| formula | case | theory | remark | result |
|---|---|---|---|---|
| α-Al2O3 | Co_i, charge 0, spin 1/2, about C1 symmetry, nucleus: Al with 6 O at 1.89 to 1.95 Å, 2.31 Å from the atom with the most spin | DD-PBE0 on HSE06 geometries | this charge is never the stable one; the isotropic part lacks core polarization | isotropic ²⁷Al HFCC -14.0 MHz; b(²⁷Al) = (A∥ − A_iso)/2 1.28 MHz |
| outward F diffusion at ZrSi2(021) (Si-terminated) | axes c < a < b, weakest-bound atom of a 4.9 F atoms/nm² adlayer (3 per cell), others kept on the surface, from its most stable site 2.58–5.16 Å deep to its most stable site within 2.58 Å below the surface | rev-vdW-DF2 | not checked against measurements; the saddle leads to a state with another adatom moved | overall ΔE‡ (no ZPE correction) 0.49 eV; zero-point energy correction to the barrier -0.02 eV; ν0(300 °C) 6.3e+12 s⁻¹ |